Simulation summary

We ran DFT-PBEsol on the v_Zr[0] defect (14-fold site) in Zr₃RuFe₂ [P4/mmm] (supercell size: 24 atoms) and found that its total spin moment ms of the cell is 0.000 μ_B and its largest on-site spin moment is 0.000 μ_B.

We ran DFT-PBEsol on the Cd₅S₂Se₃ (100) surface [C2] (film thickness 9.5 Å) and found that its valence band maximum below the vacuum level is 5.66 eV.

When TaMo₆ [R3̄m] is calculated with PET-MAD-S 1.6 (machine-learned potential), the mean atomic volume is 16.0 Å^3/atom.

When the Nb₃CrAl₂C₂ (112̄0) surface [P3m1] (film thickness 4.6 Å) is calculated with DFT-r2SCAN, the WF is 3.76 eV.

When the (100) surface of YbRu2Ge2 [I4/mmm] (8.4 Å film) is calculated with DFT (LDA) (remark: doubtful), the density of states within about 0.2 eV of the Fermi energy is 0.621 states/eV per atom.

We ran DFT-PBEsol on the Hf_Ca defect in CaCu₃ [R3̄m] (1 of 8 replaced) and found that its density of states within about 0.4 eV of the Fermi energy is 0.425 states/eV per atom.

We ran DFT-r2SCAN on Ni₂Pd₄AgBi [P4/mmm] and found that its mean atomic volume is 15.4 Å^3/atom.

When the Nb_Pb defect in PbO₂ [Pnma] (with 25% niobium) is calculated with DFT-HSE06, the density of states within about 0.4 eV of the Fermi energy is 0.086 states/eV per atom.